Computed values

Q: What does HSE06 give for ordered Hg$_{0.5}$Cd$_{0.5}$SiAs$_2$ in P222$_1$, orthorhombic?
A: The calculated energy band gap is 0.94 eV.

Q: What does r2SCAN+rVV10 give for ordered CoTeBr$_{0.5}$Cl$_{0.5}$ in Pmm2, orthorhombic?
A: The largest atomic magnetic moment is 0.51 μB, the magnetic polarization J is 0.00 T, the absolute spin polarisation at the Fermi level is 0.00 % and the lowest energy among non-FM spin configurations, referenced to FM is -11 meV per magnetic atom.

Task: estimate the r²SCAN result for Na$_3$Mg$_2$NbO$_6$ in P6$_3$22, hexagonal.
Answer: ρ$_{calc}$ 3.88 g/cm³, E$_{compound}$ − E$_{competing}$ phases 34 meV/atom and cohesive energy of the solid 5.10 eV atom⁻¹

Task: estimate the GW (G₀W₀@r2SCAN) result for antifluorite potassium oxide.
Answer: calculated energy band gap 3.75 eV

Task: estimate the r²SCAN result for Hf$_3$Co$_4$Be$_7$Si in Fm-3m, cubic.
Answer: elastic shear modulus 95 GPa and Young's modulus 238 GPa

Q: What does r²SCAN give for a (110) slab of PdTl$_2$ in I4/mcm, tetragonal?
A: The ΔE$_{ads}$ of undissociated H$_2$O at the r²SCAN level is -0.24 eV.

Task: estimate the r²SCAN result for HgZn$_{17}$PdTe$_{18}$ in Pmn2$_1$, orthorhombic.
Answer: elastic shear modulus 24 GPa and Young's modulus 61 GPa

Task: estimate the vdW-DF-cx result for LiYSi in P4/nmm, tetragonal.
Answer: atomic volume 19.7 Å³ per atom